According to HSE06, a neutral Hf-on-Zr antisite in a sheet of HfZrSe4 (36-atom cell) has an electron affinity of 4.91 eV.

At the PBEsol level, a (110) thin film of iron rhodium (~10 Å thick) shows a work function of 4.91 eV.

At the LDA level, a freestanding sheet of diantimony triselenide in Pnma, orthorhombic (2 ML) shows a hole mass (harmonic mean over directions) of 0.761 m_e.

At the PBEsol level, ordered In0.5Ga0.5Sb in Cm, monoclinic shows a formation energy of 0.00 eV per atom.

At the PBEsol level, a (1 0 0)-oriented surface of Ba2ZrS4 in I4/mmm, tetragonal (7.4 Å thin film) shows a calculated band gap of 0.92 eV.

According to HSE06@PBE, BiSbTe3 in P21/m, monoclinic has a calculated smallest direct gap of 0.479 eV.

According to LDA, Ga substituting for Sn in SnSi3Ge4 in P3m1 (1 in 4) has a density of states within about 0.4 eV of the Fermi level of 0.080 states/eV per atom.

At the HSE06@PBE level, the (100) surface of Cd2SSe in Pmn21 (8.3 Å film) shows a calculated band gap of 2.63 eV.

At the LDA level, WMo3STe7 in P3m1 (remark: doubtful: it includes the strain energy of another functional's geometry) shows a formation energy of -0.31 eV per atom.

At the PBEsol level, Fe3MnPtNi in P4mm, tetragonal (remark: doubtful) shows a lattice constant a of 2.559 Å, a lattice constant c of 10.63 Å, a density of 11.36 g/cm³, a mean distance to the nearest neighbour of 2.486 Å and a shortest distance between two atoms of 2.461 Å.

According to PET-OMat-S (machine-learned potential), Hf2ZrWO8 in P-4m2, tetragonal has an elastic constant C44 of 56.22 GPa, a highest zone-centre vibration of the computed cell of 648.2 cm⁻¹, an energy of mixing from Hf3WO8 and Zr3WO8 in the P-4m2 structure of -0.268 meV/atom, a Poisson's ratio (Hill average) of 0.279, a longitudinal speed of sound in a polycrystal of 5.759 km/s and a transverse speed of sound in a polycrystal of 3.187 km/s.

According to MACE-MPA-0 (machine-learned potential), Pt4AlGa7 in P-43m has a volume of 18.0 Å³ per atom.